Ga2CS in R3m, +1% uniaxial strain along [0001] by DFT-PBEsol → average strain perpendicular to the loading direction -0.130 %
chalcopyrite MgSiN2, -2.25% uniaxial deformation along [110] by DFT-PBE → average strain perpendicular to the loading direction 0.783 %
CuAu-I-type GaAs0.5Sb0.5, +4.5% uniaxial deformation along [001] by DFT-PBE (remark: doubtful) → average strain perpendicular to the loading direction -1.220 %
rhombohedral ordered In0.5Ga0.5As0.5Sb0.5 in R3m, +1.5% uniaxial deformation along [11-20] by DFT-PBEsol → average strain perpendicular to the loading direction -0.399 %
hexagonal ordered W0.5Mo0.5Ru3 in P-6m2, -1.5% uniaxial deformation along [1-100] by DFT-PBE → average strain perpendicular to the loading direction 0.397 %
trigonal ordered W0.75Mo0.25S1.5Se0.5 in P3m1, +1.5% uniaxial deformation along [11-20] by PBE+D3(BJ) → average strain perpendicular to the loading direction -0.256 %
C14 Laves phase TiFe2 in P63/mmc, +2.4% uniaxial strain along [0001] by DFT-PBE (remark: doubtful) → average strain perpendicular to the loading direction -0.584 %
trigonal HfZr2N3 in P-3m1, +2.25% uniaxial deformation along [0001] by DFT-PBE → average strain perpendicular to the loading direction -0.649 %
tetragonal Ti2V2Mn2FeCo in P4mm, +2% uniaxial deformation along [001] by DFT-PBEsol → average strain perpendicular to the loading direction -0.491 %
rhombohedral BaNb3O6 in R3m, +1% uniaxial deformation along [0001] by DFT-PBEsol → average strain perpendicular to the loading direction -0.121 %
trigonal Al3AsSb2 in P3m1, -3% uniaxial deformation along [11-20] by DFT-PBE → average strain perpendicular to the loading direction 0.689 %
trigonal NbW3S7Se in P3m1, +1% uniaxial deformation along [1-100] by PBE+D3(BJ) → average strain perpendicular to the loading direction -0.166 %